Crystal & System & Functional & Remark & Nuclear quadrupole coupling constant C_Q of ¹⁷O [MHz] \\
\hline
amorphous In-Ga-Zn-O (In:Ga:Zn = 5:1:3) & O atom (bonded to 2 In and 2 Zn; 3.60 Å from the defect) at interstitial H (charge -1; as H on metal; nearest metals Zn at 1.7 Å, Zn at 1.8 Å, Zn at 1.9 Å, In at 3.3 Å and In at 3.3 Å) & HSE06 on r2SCAN geometries & such values missed their lab check; a learned potential made the glass; usually not the lowest form at this charge & -2.06 \\
amorphous In-Ga-Zn-O (In:Ga:Zn = 2:2:1) & O atom (bonded to 2 In and 1 Ga; 2.20 Å from the defect) at interstitial H (charge -1; as H on metal; nearest metals Ga at 1.8 Å, In at 1.9 Å, Ga at 2.8 Å, In at 3.1 Å and In at 3.3 Å) & LAK on r2SCAN geometries & such values missed their lab check; a learned potential made the glass; usually not the lowest form at this charge & 4.11 \\
amorphous In-Ga-Zn oxide (In:Ga:Zn = 3:1:2) & O atom (bonded to 3 In and 1 Zn at 2.02 to 2.28 Å), defect-free, quenched sample 6 & LAK on r2SCAN geometries & such values missed their lab check; a learned potential made the glass & -1.85 \\
amorphous oxide of In and Ga in the atomic ratio 1:5 & O atom (bonded to 1 In and 2 Ga at 1.86 to 2.16 Å), undefected host, quenched structure no. 2 & LAK on r2SCAN geometries & such values missed their lab check; a learned potential made the glass & 5.30 \\